{"compound": "orthorhombic CaMg2S3", "space_group": "Immm", "method": "DFT (LDA)", "remark": "doubtful: it includes the strain energy of another functional's geometry", "heat of formation [eV per atom]": -1.81}